DFT results

HSE06 hybrid DFT gives HgS3Zn2 (Cc) a computed least direct gap of 2.15 eV. HSE06 hybrid DFT predicts that Li3GdI3Br3 (Cm) has a computed least direct gap of 4.20 eV.